Simulation summary

Task: estimate the harmonic transition-state theory on rev-vdW-DF2 result for the reaction Ti(CH3)Cl3* + Si* → Ti(CH3)Cl2* + SiCl* on Si-terminated C54-TiSi2(111) precovered with 8.8 Si per nm² (supercell area of 1.36 nm²) (remark: this method missed its lab check on clean surfaces' barriers; the barrier may be too low, as DFT didn't follow the whole path; DFT didn't follow the whole path; may be too fast, as any rise to the separated fragments isn't counted).
Answer: log10 of the forward rate constant in s⁻¹ (200 °C, per site at unit coverages) 9.2, log10 of the forward rate constant in s⁻¹ (300 °C, per site at unit coverages) 9.8 and log10 of the forward rate constant in s⁻¹ (400 °C, per site at unit coverages) 10.2

Q: What does rev-vdW-DF2 give for the band of the rock of CH3 bonded to N (mixed with the antisymmetric deformation of CH3 bonded to N; Si-N stretch of N bonded to two C and Si; the highest in wavenumber of 4 such; one mode per cell) at the reacting site after the step O-H* + SiMe2(NMe2)2 → O-SiMe(NMe2)2* + CH4 on α-cristobalite SiO2(101) with 4.9 single silanols per nm² (1.6 nm² cell) (remark: not checked against measurements; the product may have lower forms)?
A: The infrared intensity (per cell, field normal to the surface) is 16 km/mol.

Q: What does rev-vdW-DF2 give for CH₃OH* → CH₂OH* + H* on Ru(0001) already carrying 5.9 × 10¹⁴ CO/cm² (supercell area of 1.02 nm²) (remark: not checked against measurements)?
A: The reaction energy (each species adsorbed separately) is -0.11 eV.

Task: estimate the RPBE ΔSCF on r²SCAN+rVV10 geometries result for a C atom (in CH3; bonded to 3 H, and to Ag of the surface) of the adsorbed product of the step AlMe3 → AlMe2* + Me* on bare Ag(111) (coverage 0.87 per nm²) (remark: its lab check passed, but had no case like this; the product may have lower forms).
Answer: core-level C 1s binding energy (from the Fermi level, calibrated to one measured line) 282.67 eV

Task: estimate the B3LYP-D4/C-PCM result for the first intermediate in the aqueous cleavage of the Si-O bond of Si(OH)3-OB(OH)3⁻ (a cluster model of borosilicate glass) by two HF (3 further explicit waters, etchant at 1 mol/L, its parts already together, associative path; at this point: adduct).
Answer: Si-O distance (bond to the leaving group) 1.643 Å, Si-F distance (new bond) 1.869 Å and angle between the new bond and the bond to the leaving group 90 degrees

Task: estimate the PBEsol on r²SCAN+rVV10 geometries result for an isolated slab with 8 metal-atom layers built from bulk ferroelectric Pca21 ZrO₂ in the (011) orientation (polar axis along c, 3 H₂O adsorbed on each surface per 38 Å² cell) (remark: the same calculation in r2SCAN+rVV10 missed its lab check; includes the effect of the field from its faces' net charge; the bare film is only metastable).
Answer: energy change from the bare film (per H2O taken up, negative if favorable) -1.305 eV

Q: What does r²SCAN ΔSCF on r²SCAN+rVV10 geometries give for a C atom (in C5H16NSi, which has no bond to the surface; bonded to 3 H and Si; C-Si 1.86 Å) of reacted SiMe3(NMe2) (turned into C5H16NSi (with H from the slab, with no bond to the surface)) on GaAs(100)-(2×2), ending in As dimers with one H each (adsorbed at an areal density of 0.78/nm²) (remark: not checked against measurements; other products may be lower)?
A: The core-level C 1s binding-energy shift (relative to C bonded to 3 H and Si in gaseous SiMe3(NMe2)) is 1.19 eV, the initial-state part of the C 1s shift (relative to C bonded to 3 H and Si in gaseous SiMe3(NMe2)) is 2.21 eV and the final-state (screening) part of the C 1s shift (relative to C bonded to 3 H and Si in gaseous SiMe3(NMe2)) is -1.02 eV.

Task: estimate the B2GP-PLYP-D3(BJ)//ωB97X-D3(BJ) result for the gas-phase dissociative ionization e⁻ + SnMe3(NMe2) → SnMe3 + NMe2⁺ (rearranged) + 2 e⁻ (remark: not checked against measurements).
Answer: thermochemical threshold energy at 0 K 8.48 eV

Task: estimate the PBEsol result for diffusion of the O self-interstitial in bulk monoclinic HfO2 (q = -2 e) (remark: the same calculation in r2SCAN missed its lab check; no finite-size charge correction).
Answer: migration barrier 0.22 eV

Q: What does PBEsol (partly with r²SCAN force constants) + T-matrix and Boltzmann transport give for erbium replacing zinc in indium gallium zinc oxide (ZnInGaO₄) [R3m, #160] (ordered model, q = +1, n_def = 1×10²⁰ cm⁻³, without phonon-carrier scattering) (remark: the same calculation in r2SCAN missed its lab check on dopants that give free carriers; the defect's scattering is probably a little low; the real, disordered material conducts heat much less well)?
A: The lattice thermal conductivity at 300 K (along c) is 13.0 W/(m K).

Task: estimate the HSE06 + transition-state theory with r²SCAN prefactors result for H interstitial in 1:2:1 (In:Ga:Zn) amorphous In-Ga-Zn oxide (site average) (remark: a learned potential made the glass; not checked against measurements; leaves out hops that are too fast for the theory, which lowers the mean).
Answer: log10 of the lowest-barrier hop's rate per second (charge +1, the proton moves to another O, at 400 °C) 7.5

Task: estimate the DD-PBE0 on HSE06 geometries result for a boron–calcium defect pair (B_{Al}–Ca_{Al}) in wurtzite aluminum nitride [P6₃mc, #186] (charge +1, spin 1, about C1 symmetry, nucleus: N with 3 Al at 1.88 to 1.95 Å and 1 Ca at 2.92 Å, with the most spin).
Answer: isotropic ¹⁴N hyperfine coupling a 12.9 MHz, axial ¹⁴N hyperfine coupling b (A∥ = a + 2b) 18.3 MHz, quadrupole coupling eQVzz/h of ¹⁴N 5.46 MHz and net spin on the atom (in its Voronoi cell) 0.823 electrons

Task: estimate the HSE06 result for a germanium–silicon defect pair (Ge_{Al}–Si_{Al}) in α-aluminium oxide [R-3c, #167] (charge -1, spin 1/2, about C3 symmetry, nucleus: Si with 6 O at 1.77 to 1.87 Å, part of the defect, 3.29 Å from the atom with the most spin) (remark: this charge is never the stable one; the isotropic part lacks core polarization).
Answer: principal ²⁹Si hyperfine value (smallest in size) 0.79 MHz, principal ²⁹Si hyperfine value (middle in size) 2.24 MHz and principal ²⁹Si hyperfine value (largest in size) 2.24 MHz

Q: What does LAK on r²SCAN geometries give for a Zn atom (bonded to 4 O; 3.31 Å from the defect) at interstitial H (charge -1; as H on metal; nearest metals Ga at 1.6 Å, Ga at 2.0 Å, Ga at 2.9 Å, In at 3.0 Å and Zn at 3.3 Å) in non-crystalline In–Ga–Zn oxide with [In]:[Ga]:[Zn] = 1:3:6 (remark: such values missed their lab check; a learned potential made the glass; usually not the lowest form at this charge)?
A: The quadrupole coupling C_Q of ⁶⁷Zn is -32.7 MHz.

Task: estimate the r²SCAN result for cubic BN (F-43m) with Mg on 3.12% of the B sites (2.7×10²¹ cm⁻³) (periodic array of neutral dopants, at the undoped r2SCAN lattice, no spin-orbit coupling) (remark: not checked against measurements; its carriers are neither clearly free nor bound; the valence band edge is ill-defined).
Answer: computed mean energy of the minority-spin impurity band in the gap (above the valence band edge) 0.16 eV, computed bottom of the minority-spin impurity band in the gap (above the valence band edge) 0.05 eV, computed top of the minority-spin impurity band in the gap (above the valence band edge) 0.34 eV, filling of the minority-spin impurity band in the gap 53 %, share on Mg of the minority-spin impurity band in the gap 5 % and share on Mg's neighbors of the minority-spin impurity band in the gap 41 %

Q: What does CCSD(T)//ωB97X-D3(BJ) give for the gas-phase ion-pair formation e⁻ + RhCp(NH3) → RhCp⁻ + NH3⁺ + e⁻ (remark: not checked against measurements)?
A: The thermochemical threshold energy at 0 K is 10.54 eV.